compound  symmetry  case  functional  remark  result  measured
trigonal Bi4GeTe7  P-3m1  at a pressure of 6 GPa  rVV10  -  lattice constant a 4.294 Å; lattice constant c 23.20 Å; density 8.076 g/cm³; mean distance to the nearest neighbour 3.039 Å; shortest distance from Te to its first shell of neighbours 2.960 Å; longest distance from Te to its first shell of neighbours 3.213 Å  Bi4GeTe7 (GeSb4Te7 type, trigonal, P-3m1) at ambient pressure: a = 4.36 Å; Bi4GeTe7 (hexagonal, P-3m1) at ambient pressure: density 7.61 g/cm³
tetragonal Cl2CuF2Ga  P4mm  -  PBE+D3(BJ)  -  formation energy -1.24 eV/atom  -
monoclinic B3Ga2N3P2  Cm  at a pressure of 10 GPa  GGA-PBE  -  hole mass (harmonic mean over directions) 0.375 m_e  -
hexagonal tungsten carbide  P63mc  -  DFT-LDA  -  density of states at the Fermi level 0.375 states/eV per atom  -
IrPd3Si4  Pm  -1.5% uniaxial strain along [001]  MACE-MPA-0 (machine-learned potential)  -  volume 14.7 Å³/atom  -
tetragonal InN2Y  P4/mmm  -  PET-OMAD-S (machine-learned potential)  without LO-TO splitting  highest zone-center phonon frequency 467 cm-1  -
MnFePdNi  Pmmm  -  PET-OMat-S (machine-learned potential)  -  formation energy -0.03 eV/atom  -
monoclinic AlCu3In2O6  C2/m  uniaxially strained by +2% along [100]  GGA-PBEsol  -  volume 12.5 Å³/atom  -
trigonal AgAuCu2  P3m1  +2.4% (10-10) biaxial strain, out-of-plane dimension fixed  GGA-PBEsol  -  mean distance to the nearest neighbour 2.629 Å; shortest distance from Ag to its first shell of neighbours 2.743 Å; longest distance from Ag to its first shell of neighbours 3.019 Å  -
trigonal CdPb2SeTe2  P-3m1  -  r2SCAN+SOC  doubtful: the gap is so narrow that the bands may be inverted  hole mass (harmonic mean over directions) 0.220 m_e  -
GeBiSbTe4  R3m  -2% biaxial strain in the (0001) plane  DFT-LDA  doubtful  density of states within about 0.2 eV of the Fermi level 0.272 states/eV per atom  -
orthorhombic O4RuW  Pmmm  -  CHGNet 0.3.0 (machine-learned potential)  doubtful: it relaxed to a cell whose proportions differ from the given one's by over 8%  shear modulus (Hill average) 37.57 GPa; Young's modulus (Hill average) 106.5 GPa; Poisson's ratio (Hill average) 0.417; longitudinal speed of sound in a polycrystal 5.619 km/s; transverse speed of sound in a polycrystal 2.121 km/s; elastic Debye temperature 316.9 K  -
cubic CdO8Sc4Zn  F-43m  -  GGA-PBEsol  -  mean electron effective mass 0.38 m_e  -
rhombohedral C5Ge3Nb2  R3m  -  PET-OMAD-S (machine-learned potential)  -  volume 12.8 Å³/atom  -
orthorhombic CrLiO4Rh  Imma  -  PBE+U  -  formation energy -1.91 eV/atom  -
cubic Ni16Si7Y6  Fm-3m  -  GGA-PBE  -  formation energy -0.68 eV/atom  -